[r2SCAN] Pd6GeBi (P4/mmm): maximum ρλ over the transport axes = 24.4 ×10⁻¹⁶ Ω m²
[r2SCAN] Co5Ni4Rh (P1): Co 3d electron count per atom (filled states) = 7.7, DOS-weighted average of E − EF over occupied Co 3d states = -2.92 eV, Ni 3d electron count per atom (filled states) = 8.8, DOS-weighted average of E − EF over occupied Ni 3d states = -2.34 eV, Rh 4d electron count per atom (filled states) = 8.4, DOS-weighted average of E − EF over occupied Rh 4d states = -3.34 eV
[r2SCAN] intermetallic SrYPt4 (F-43m): theoretical Eg (with SOC) = 0.00 eV
[r2SCAN] AgSb2O6 (C2/m): Ag 4d electron count per atom (filled states) = 9.4, DOS-weighted average of E − E_VBM over occupied Ag 4d states = -2.67 eV, Sb 5s electron count per atom (filled states) = 0.7, DOS-weighted average of E − E_VBM over occupied Sb 5s states = -8.52 eV, Sb 5p electron count per atom (filled states) = 1.1, DOS-weighted average of E − E_VBM over occupied Sb 5p states = -5.05 eV
[r2SCAN] MnAuSe4 (manganese gold selenide) (P2/m): unsigned on-site spin magnetic moment (Mn, w/ SOC) = 3.97 μB, net spin magnetic moment including spin–orbit interaction = 4.00 μB per formula unit
[r2SCAN] AgTaS2 (silver tantalum sulfide) (P6_3/mmc): interband contribution to ε2 at 3 eV = 5.4, interband contribution to ε2 at 5 eV = 6.5
[r2SCAN] intermetallic Ba3Pd4Ag2 (C2/m): interband contribution to ε2 at 0.5 eV = 45, interband contribution to ε2 at 0.75 eV = 23, interband contribution to ε2 at 1 eV = 16, interband contribution to ε2 at 1.25 eV = 14, interband contribution to ε2 at 1.5 eV = 15, interband contribution to ε2 at 2 eV = 12
[r2SCAN+rVV10] BiSn2Te4 (bismuth tin telluride) (Fdd2): shear modulus of elasticity = 15.2 GPa, Young's modulus = 40.2 GPa, Poisson coefficient = 0.32, mass density = 6.60 g/cm³, bulk modulus (K) = 37.4 GPa, universal anisotropy index (5G_V/GR + KV/KR − 6) = 0.41
[r2SCAN] intermetallic ZrW4Mo5 (P4/mmm): L* value = 81, CIE 1976 a* coordinate = 3, yellowness (b*) = 5, chroma C* = 6
[r2SCAN] Ca2Rh4InGe3 (P-4m2): shear modulus of elasticity = 34.8 GPa, Young's modulus = 95.4 GPa, Poisson coefficient = 0.37, mass density = 7.38 g/cm³, bulk modulus (K) = 121 GPa, universal anisotropy index (5G_V/GR + KV/KR − 6) = 0.38
[r2SCAN+U+rVV10] TlCoFe2Br8 (thallium cobalt iron bromide) (P1): total magnetic moment per atom = 0.50 μB per atom
[r2SCAN] intermetallic BaPt2Zn5 (Immm): ⟨q_Bader⟩(Ba) = 1.33 e, ⟨q_Bader⟩(Pt) = -1.36 e, ⟨q_Bader⟩(Zn) = 0.28 e